Computed values

In the lab, BeO (P63mc) shows a band gap of 10.59 eV (ground-state structure, not zinc-blende; at Γ). sX-LDA predicts that wurtzite BeO [P63mc] has a calculated band gap of 9.38 eV.
HSE gives orthorhombic K2CaH3F [Immm] (biaxially strained by -0.5% in the (001) plane) a calculated band gap of 4.44 eV.
HSE gives monoclinic Ge2BiSbTe5 [Cm] a calculated band gap of 0.15 eV.
HSE predicts that rhombohedral CuInAl3GaO8 [R3m] has a calculated band gap of 1.46 eV.
PBEsol+SOC gives tetragonal Mg2RuPtCu4 [I4/mmm] a calculated band gap of 0.00 eV.
GGA-PBEsol gives rhombohedral Zn2InN [R-3m] a calculated band gap of 0.00 eV.
HSE gives trigonal HfTi2SnC4 [P3m1] a calculated band gap of 1.51 eV.
As measured, SiC (phase not stated) has a band gap of 2.3 eV (298 K, one of two polymorphs). r²SCAN+D4 gives tetragonal SiC [P42/mnm] a calculated band gap of 2.45 eV.
HSE predicts that orthorhombic AlCu3 [Cmmm] (at the lattice parameters of NiCu3) has a calculated band gap of 0.00 eV.
HSE gives orthorhombic Fr2Li2ZnCuPo4 [C222] a calculated band gap of 0.00 eV.
HSEsol predicts that orthorhombic Ga2B3P5 [Imm2] has a calculated band gap of 0.79 eV.
GGA-PBEsol gives tetragonal TiZrBi [I4/mmm] a calculated band gap of 0.00 eV.
PBEsol+U+SOC gives SrCaPt2Ge6 [Amm2] (on the lattice of BaSrPt2Ge6) a calculated band gap of 0.00 eV.
r²SCAN+D3(BJ) predicts that orthorhombic RbYLuF7 [Amm2] has a calculated band gap of 6.81 eV.
HSE predicts that NiGe [Pmmn] has a calculated band gap of 0.00 eV.
TASK predicts that Bi2Se2IBr [Pm] has a calculated band gap of 2.28 eV.
evGW0@r²SCAN predicts that orthorhombic In4GaBP6 [C222] has a calculated band gap of 1.40 eV.
HSE12s+SOC gives LaZrCo2Si2 [P-3m1] (-3% biaxial strain in the (0001) plane, other dimensions held) a calculated band gap of 0.00 eV.
SCAN+rVV10 gives tetragonal Ag3Hg2In3Te8 [P-4] a calculated band gap of 0.00 eV.
HSE predicts that tetragonal MgY2SnN4 [I-42m] has a calculated band gap of 2.16 eV.
When unstrained C (graphite, P63/mmc) is measured, the band gap is 0.0 eV (0 K). rVV10 gives graphite (C) [P63/mmc] (+1% uniaxial strain along [1-100]) a calculated band gap of 0.00 eV.
HSE12s predicts that Zr2Se [P-3m1] (on the lattice of Zr2S) has a calculated band gap of 0.00 eV.
r²SCAN predicts that tetragonal VRu2Zn [P4/mmm] (uniaxial strain ε = -1% along [110]) has a calculated band gap of 0.00 eV.
HSE12 gives rhombohedral HgBeZn2S4 [R3m] a calculated band gap of 2.38 eV.